Calculated properties

third transition state in the aqueous cleavage of the Ti-N bond of Ti(OH)3-NHTi(OH)3 (a cluster model of the oxidised surface of a nitride of Ti) by H2SO4, 3 further explicit waters, etchant at 1 mol/L, its parts already together, a path on which the metal first binds the new group; at this point: Ti-N breaks; ωB97M-V/SMD//B3LYP-D4; Ti-N Wiberg bond order (bond to the leaving group): 0.07; intrinsic atomic orbital charge on the central Ti: 1.47 e; intrinsic atomic orbital charge on the leaving N: -0.86 e
first transition state in the aqueous cleavage of the Ti-N bond of TiF3-NHTi(OH)3 (a cluster model of the oxidised surface of a nitride of Ti) by HO2⁻ (keeping its O-O bond), 3 further explicit waters, etchant at 1 mol/L, a path on which the metal first binds the new group; at this point: Ti-O forms; ωB97M-V/SMD//B3LYP-D4; Ti-N Wiberg bond order (bond to the leaving group): 0.51; intrinsic atomic orbital charge on the central Ti: 1.62 e; intrinsic atomic orbital charge on the leaving N: -0.95 e; Ti-O Wiberg bond order (forming bond): 0.05